DFT results

Q: What does rev-vdW-DF2 give for Sn-substituted ZrSi2(021) (Si-terminated, one Si → Sn, site depth 5.6 Å) (axis convention c < a < b)?
A: The vertical offset of Sn above the highest atoms of the clean substrate is -5.59 angstrom, the off-site relaxation distance of tin is 0.16 angstrom, the d_min(Sn–Si) is 2.61 angstrom, the d_min(Sn–Zr) is 2.78 angstrom, the net charge on tin (Bader partitioning) is -0.57 e and the largest shift in a host atom's position is 0.22 angstrom.